Simulation summary

At the PBEsol + spin-orbit coupling level, Pd5SiSn [P4/mmm, tetragonal] shows a temperature coefficient of resistivity at room temperature of 0.36 % per K, a specific electrical resistance at 77 K of 2.4 μΩ·cm, a 8 nm wire resistivity at room temperature along the best of three axes of 47 μΩ·cm, a 300 K current-weighted mean free path of conduction electrons of 26 nm, a Drude scattering time τ at room temperature of 35 fs and an electronic thermal conductivity LσT at room temperature (Wiedemann–Franz) of 57 W/(m K).
According to r2SCAN, DyMgSn [I4/mmm, tetragonal] has a temperature coefficient of resistivity at room temperature of 0.35 % per K, a specific electrical resistance at 77 K of 4.5 μΩ·cm, a 8 nm wire resistivity at room temperature along the best of three axes of 43 μΩ·cm, a 300 K current-weighted mean free path of conduction electrons of 11 nm, a Drude scattering time τ at room temperature of 19 fs and an electronic thermal conductivity LσT at room temperature (Wiedemann–Franz) of 29 W/(m K).
According to r2SCAN, D023 ZrAl3 [I4/mmm] has a temperature coefficient of resistivity at room temperature of 0.40 % per K, a specific electrical resistance at 77 K of 0.92 μΩ·cm, a 8 nm wire resistivity at room temperature along the best of three axes of 28 μΩ·cm, a 300 K current-weighted mean free path of conduction electrons of 20 nm, a Drude scattering time τ at room temperature of 24 fs and an electronic thermal conductivity LσT at room temperature (Wiedemann–Franz) of 72 W/(m K).
According to PBEsol + spin-orbit coupling, C2SnTi3 MAX phase has a temperature coefficient of resistivity at room temperature of 0.45 % per K, a specific electrical resistance at 77 K of 1.2 μΩ·cm, a 8 nm wire resistivity at room temperature along the best of three axes of 29 μΩ·cm, a 300 K current-weighted mean free path of conduction electrons of 13 nm, a Drude scattering time τ at room temperature of 22 fs and an electronic thermal conductivity LσT at room temperature (Wiedemann–Franz) of 51 W/(m K).
According to r2SCAN, CaCu5-type NdPt5 has a temperature coefficient of resistivity at room temperature of 0.34 % per K, a specific electrical resistance at 77 K of 4.8 μΩ·cm, a 8 nm wire resistivity at room temperature along the best of three axes of 20 μΩ·cm, a 300 K current-weighted mean free path of conduction electrons of 4.7 nm, a Drude scattering time τ at room temperature of 8.0 fs and an electronic thermal conductivity LσT at room temperature (Wiedemann–Franz) of 33 W/(m K).
At the r2SCAN level, MgB [R-3m] shows a temperature coefficient of resistivity at room temperature of 0.56 % per K, a specific electrical resistance at 77 K of 0.26 μΩ·cm, a 8 nm wire resistivity at room temperature along the best of three axes of 19 μΩ·cm, a 300 K current-weighted mean free path of conduction electrons of 29 nm, a Drude scattering time τ at room temperature of 25 fs and an electronic thermal conductivity LσT at room temperature (Wiedemann–Franz) of 130 W/(m K).
According to r2SCAN, NdRhSi2 [Cmcm, orthorhombic] has a temperature coefficient of resistivity at room temperature of 0.37 % per K, a specific electrical resistance at 77 K of 5.1 μΩ·cm, a 8 nm wire resistivity at room temperature along the best of three axes of 29 μΩ·cm, a 300 K current-weighted mean free path of conduction electrons of 4.5 nm, a Drude scattering time τ at room temperature of 6.4 fs and an electronic thermal conductivity LσT at room temperature (Wiedemann–Franz) of 23 W/(m K).
At the r2SCAN level, Ru2Si [Pnma] shows a temperature coefficient of resistivity at room temperature of 0.38 % per K, a specific electrical resistance at 77 K of 5.2 μΩ·cm, a 8 nm wire resistivity at room temperature along the best of three axes of 35 μΩ·cm, a 300 K current-weighted mean free path of conduction electrons of 3.6 nm, a Drude scattering time τ at room temperature of 9.5 fs and an electronic thermal conductivity LσT at room temperature (Wiedemann–Franz) of 19 W/(m K).
At the r2SCAN level, NiPdP [P-62m] shows a temperature coefficient of resistivity at room temperature of 0.36 % per K, a specific electrical resistance at 77 K of 7.1 μΩ·cm, a 8 nm wire resistivity at room temperature along the best of three axes of 57 μΩ·cm, a 300 K current-weighted mean free path of conduction electrons of 3.6 nm, a Drude scattering time τ at room temperature of 7.5 fs and an electronic thermal conductivity LσT at room temperature (Wiedemann–Franz) of 18 W/(m K).
According to r2SCAN, B2CrTa2 [P4/mbm, tetragonal] has a temperature coefficient of resistivity at room temperature of 0.43 % per K, a specific electrical resistance at 77 K of 3.2 μΩ·cm, a 8 nm wire resistivity at room temperature along the best of three axes of 45 μΩ·cm, a 300 K current-weighted mean free path of conduction electrons of 10 nm, a Drude scattering time τ at room temperature of 24 fs and an electronic thermal conductivity LσT at room temperature (Wiedemann–Franz) of 21 W/(m K).
According to PBEsol + spin-orbit coupling, PtSi [I4/mcm] has a temperature coefficient of resistivity at room temperature of 0.38 % per K, a specific electrical resistance at 77 K of 4.2 μΩ·cm, a 8 nm wire resistivity at room temperature along the best of three axes of 32 μΩ·cm, a 300 K current-weighted mean free path of conduction electrons of 17 nm, a Drude scattering time τ at room temperature of 25 fs and an electronic thermal conductivity LσT at room temperature (Wiedemann–Franz) of 30 W/(m K).
According to r2SCAN, CuO4Sr2 [I4/mmm, tetragonal] has a temperature coefficient of resistivity at room temperature of 0.49 % per K, a specific electrical resistance at 77 K of 1.1 μΩ·cm, a 8 nm wire resistivity at room temperature along the best of three axes of 25 μΩ·cm, a 300 K current-weighted mean free path of conduction electrons of 8.4 nm, a Drude scattering time τ at room temperature of 13 fs and an electronic thermal conductivity LσT at room temperature (Wiedemann–Franz) of 23 W/(m K).
According to r2SCAN, Co3NiSi8 [Pm-3m, cubic] has a temperature coefficient of resistivity at room temperature of 0.42 % per K, a specific electrical resistance at 77 K of 0.70 μΩ·cm, a 8 nm wire resistivity at room temperature along the best of three axes of 23 μΩ·cm, a 300 K current-weighted mean free path of conduction electrons of 15 nm, a Drude scattering time τ at room temperature of 16 fs and an electronic thermal conductivity LσT at room temperature (Wiedemann–Franz) of 86 W/(m K).
According to PBEsol + spin-orbit coupling, Cr3Si-type Mo3Sn has a temperature coefficient of resistivity at room temperature of 0.37 % per K, a specific electrical resistance at 77 K of 2.3 μΩ·cm, a 8 nm wire resistivity at room temperature along the best of three axes of 31 μΩ·cm, a 300 K current-weighted mean free path of conduction electrons of 5.8 nm, a Drude scattering time τ at room temperature of 10 fs and an electronic thermal conductivity LσT at room temperature (Wiedemann–Franz) of 41 W/(m K).
At the r2SCAN level, fluorite-type CoSi2 [Fm-3m] shows a temperature coefficient of resistivity at room temperature of 0.42 % per K, a specific electrical resistance at 77 K of 0.74 μΩ·cm, a 8 nm wire resistivity at room temperature along the best of three axes of 19 μΩ·cm, a 300 K current-weighted mean free path of conduction electrons of 11 nm, a Drude scattering time τ at room temperature of 13 fs and an electronic thermal conductivity LσT at room temperature (Wiedemann–Franz) of 81 W/(m K).
According to PBEsol + spin-orbit coupling, Cu2HfIn [Fm-3m] has a temperature coefficient of resistivity at room temperature of 0.35 % per K, a specific electrical resistance at 77 K of 2.6 μΩ·cm, a 8 nm wire resistivity at room temperature along the best of three axes of 24 μΩ·cm, a 300 K current-weighted mean free path of conduction electrons of 9.6 nm, a Drude scattering time τ at room temperature of 13 fs and an electronic thermal conductivity LσT at room temperature (Wiedemann–Franz) of 56 W/(m K).
According to r2SCAN, Ga12RhSc4 [Im-3m, cubic] has a temperature coefficient of resistivity at room temperature of 0.36 % per K, a specific electrical resistance at 77 K of 3.6 μΩ·cm, a 8 nm wire resistivity at room temperature along the best of three axes of 50 μΩ·cm, a 300 K current-weighted mean free path of conduction electrons of 9.6 nm, a Drude scattering time τ at room temperature of 13 fs and an electronic thermal conductivity LσT at room temperature (Wiedemann–Franz) of 32 W/(m K).
At the PBEsol + spin-orbit coupling level, C15 HfMo2 shows a temperature coefficient of resistivity at room temperature of 0.37 % per K, a specific electrical resistance at 77 K of 1.6 μΩ·cm, a 8 nm wire resistivity at room temperature along the best of three axes of 28 μΩ·cm, a 300 K current-weighted mean free path of conduction electrons of 10 nm, a Drude scattering time τ at room temperature of 15 fs and an electronic thermal conductivity LσT at room temperature (Wiedemann–Franz) of 60 W/(m K).
At the PBEsol + spin-orbit coupling level, antiperovskite CSc3Sn shows a temperature coefficient of resistivity at room temperature of 0.41 % per K, a specific electrical resistance at 77 K of 2.1 μΩ·cm, a 8 nm wire resistivity at room temperature along the best of three axes of 55 μΩ·cm, a 300 K current-weighted mean free path of conduction electrons of 8.6 nm, a Drude scattering time τ at room temperature of 24 fs and an electronic thermal conductivity LσT at room temperature (Wiedemann–Franz) of 32 W/(m K).
According to r2SCAN, La2O [P4/mmm, tetragonal] has a temperature coefficient of resistivity at room temperature of 0.35 % per K, a specific electrical resistance at 77 K of 12 μΩ·cm, a 8 nm wire resistivity at room temperature along the best of three axes of 62 μΩ·cm, a 300 K current-weighted mean free path of conduction electrons of 1.9 nm, a Drude scattering time τ at room temperature of 3.0 fs and an electronic thermal conductivity LσT at room temperature (Wiedemann–Franz) of 13 W/(m K).
At the PBEsol + spin-orbit coupling level, PdS6Ta2 [C2/m, monoclinic] shows a temperature coefficient of resistivity at room temperature of 0.37 % per K, a specific electrical resistance at 77 K of 12 μΩ·cm, a 8 nm wire resistivity at room temperature along the best of three axes of 37 μΩ·cm, a 300 K current-weighted mean free path of conduction electrons of 6.5 nm, a Drude scattering time τ at room temperature of 13 fs and an electronic thermal conductivity LσT at room temperature (Wiedemann–Franz) of 9.1 W/(m K).
According to r2SCAN, BaNi2P2 [I4/mmm, tetragonal] has a temperature coefficient of resistivity at room temperature of 0.37 % per K, a specific electrical resistance at 77 K of 5.5 μΩ·cm, a 8 nm wire resistivity at room temperature along the best of three axes of 34 μΩ·cm, a 300 K current-weighted mean free path of conduction electrons of 3.5 nm, a Drude scattering time τ at room temperature of 5.9 fs and an electronic thermal conductivity LσT at room temperature (Wiedemann–Franz) of 22 W/(m K).
At the r2SCAN level, InNSc2 [P63/mmc, hexagonal] shows a temperature coefficient of resistivity at room temperature of 0.40 % per K, a specific electrical resistance at 77 K of 2.8 μΩ·cm, a 8 nm wire resistivity at room temperature along the best of three axes of 25 μΩ·cm, a 300 K current-weighted mean free path of conduction electrons of 6.6 nm, a Drude scattering time τ at room temperature of 12 fs and an electronic thermal conductivity LσT at room temperature (Wiedemann–Franz) of 34 W/(m K).
At the r2SCAN level, AlCZr2 [R-3m, rhombohedral] shows a temperature coefficient of resistivity at room temperature of 0.38 % per K, a specific electrical resistance at 77 K of 3.8 μΩ·cm, a 8 nm wire resistivity at room temperature along the best of three axes of 29 μΩ·cm, a 300 K current-weighted mean free path of conduction electrons of 8.4 nm, a Drude scattering time τ at room temperature of 13 fs and an electronic thermal conductivity LσT at room temperature (Wiedemann–Franz) of 30 W/(m K).
According to r2SCAN, AgAu2Cu [P4/mmm, tetragonal] has a temperature coefficient of resistivity at room temperature of 0.35 % per K, a specific electrical resistance at 77 K of 0.61 μΩ·cm, a 8 nm wire resistivity at room temperature along the best of three axes of 12 μΩ·cm, a 300 K current-weighted mean free path of conduction electrons of 32 nm, a Drude scattering time τ at room temperature of 23 fs and an electronic thermal conductivity LσT at room temperature (Wiedemann–Franz) of 250 W/(m K).
According to r2SCAN, C2NiY [Amm2, orthorhombic] has a temperature coefficient of resistivity at room temperature of 0.40 % per K, a specific electrical resistance at 77 K of 8.2 μΩ·cm, a 8 nm wire resistivity at room temperature along the best of three axes of 45 μΩ·cm, a 300 K current-weighted mean free path of conduction electrons of 4.6 nm, a Drude scattering time τ at room temperature of 7.6 fs and an electronic thermal conductivity LσT at room temperature (Wiedemann–Franz) of 12 W/(m K).
According to r2SCAN, Al3LaPd2 [P6/mmm, hexagonal] has a temperature coefficient of resistivity at room temperature of 0.36 % per K, a specific electrical resistance at 77 K of 2.5 μΩ·cm, a 8 nm wire resistivity at room temperature along the best of three axes of 27 μΩ·cm, a 300 K current-weighted mean free path of conduction electrons of 9.0 nm, a Drude scattering time τ at room temperature of 10 fs and an electronic thermal conductivity LσT at room temperature (Wiedemann–Franz) of 47 W/(m K).
At the r2SCAN level, ZnTi4N3 [P63/mmc] shows a temperature coefficient of resistivity at room temperature of 0.39 % per K, a specific electrical resistance at 77 K of 10 μΩ·cm, a 8 nm wire resistivity at room temperature along the best of three axes of 75 μΩ·cm, a 300 K current-weighted mean free path of conduction electrons of 2.7 nm, a Drude scattering time τ at room temperature of 7.5 fs and an electronic thermal conductivity LσT at room temperature (Wiedemann–Franz) of 11 W/(m K).
At the r2SCAN level, Ba2O4Ta [I4/mmm, tetragonal] shows a temperature coefficient of resistivity at room temperature of 0.43 % per K, a specific electrical resistance at 77 K of 3.7 μΩ·cm, a 8 nm wire resistivity at room temperature along the best of three axes of 43 μΩ·cm, a 300 K current-weighted mean free path of conduction electrons of 7.1 nm, a Drude scattering time τ at room temperature of 12 fs and an electronic thermal conductivity LσT at room temperature (Wiedemann–Franz) of 21 W/(m K).
At the PBEsol + spin-orbit coupling level, HfZr2B6 [P6/mmm] shows a temperature coefficient of resistivity at room temperature of 0.52 % per K, a specific electrical resistance at 77 K of 0.29 μΩ·cm, a 8 nm wire resistivity at room temperature along the best of three axes of 28 μΩ·cm, a 300 K current-weighted mean free path of conduction electrons of 48 nm, a Drude scattering time τ at room temperature of 50 fs and an electronic thermal conductivity LσT at room temperature (Wiedemann–Franz) of 150 W/(m K).
According to PBEsol + spin-orbit coupling, PtSiSn [R-3m, rhombohedral] has a temperature coefficient of resistivity at room temperature of 0.35 % per K, a specific electrical resistance at 77 K of 3.9 μΩ·cm, a 8 nm wire resistivity at room temperature along the best of three axes of 24 μΩ·cm, a 300 K current-weighted mean free path of conduction electrons of 6.1 nm, a Drude scattering time τ at room temperature of 6.2 fs and an electronic thermal conductivity LσT at room temperature (Wiedemann–Franz) of 39 W/(m K).
At the r2SCAN level, Al3CTa5 [P63/mcm, hexagonal] shows a temperature coefficient of resistivity at room temperature of 0.37 % per K, a specific electrical resistance at 77 K of 7.7 μΩ·cm, a 8 nm wire resistivity at room temperature along the best of three axes of 41 μΩ·cm, a 300 K current-weighted mean free path of conduction electrons of 6.4 nm, a Drude scattering time τ at room temperature of 12 fs and an electronic thermal conductivity LσT at room temperature (Wiedemann–Franz) of 16 W/(m K).